{"compound": "(2×1) Ge(100) with one fluorine atom chemisorbed on each atom of the surface dimers", "system": "etch step (*Ge)2(*GeF)GeF + Br2(g) → (*Ge)2GeBrF + *GeBrF (Br2 breaking the Ge-Ge dimer bond), 1.28 nm² slab model", "method": "HSE06-D3(BJ)//r2SCAN+rVV10", "remark": "a state is metallic, and so sensitive to the k-mesh; its electronic state is in doubt; its k-points omit Γ, so the gap may be too wide", "theoretical Eg of the thin slab at the TS, surface states included [eV]": 0.00}
{"compound": "reaction Si₂Cl₆* → 2 SiCl₃* on Si-terminated CoSi₂(111) precovered with 16.1 Si per nm²", "system": "lateral cell area: 1.12 nm²", "method": "RPBE//rev-vdW-DF2", "remark": "a lower path, on which other bonds change too, may exist; only an estimate, as no saddle converged; the clean surface's value is doubtful", "ETS(covered) − ETS(clean), both relative to the gas phase [eV]": -0.22}
{"compound": "the reaction 3 HfCpCl3(g) + 5 NH3(g) → Hf3N4(s) + 3 CpH(g) + 3/2 H2(g) + 1/2 N2(g) + 9 HCl(g)", "method": "rev-vdW-DF2", "remark": "this method missed its lab check, putting depositions too far uphill", "reaction energy without zero-point or thermal corrections [eV]": 8.91, "reaction free energy ΔG(T = 200 °C, pi = 1 bar for each gas) [eV]": 4.29, "reaction free energy ΔG(T = 300 °C, pi = 1 bar for each gas) [eV]": 3.62, "reaction free energy ΔG(T = 400 °C, pi = 1 bar for each gas) [eV]": 2.94}
{"compound": "In-Ga-Zn oxide (amorphous, 2:3:1 metal atomic ratio)", "system": "O atom (bonded to 1 In and 2 Ga; 3.31 Å from the defect) at interstitial H (charge -1; as a hydroxyl; nearest metals In at 2.3 Å, Ga at 2.5 Å, Ga at 2.6 Å, Ga at 2.7 Å and Zn at 3.0 Å)", "method": "LAK on r2SCAN geometries", "remark": "such values missed their lab check; a learned potential made the glass; metals trap two of the electrons, and in HSE06 such forms are almost never as stable as charge +1; includes a lasting rearrangement of the glass", "¹⁷O QCC (C_Q) [MHz]": 5.44}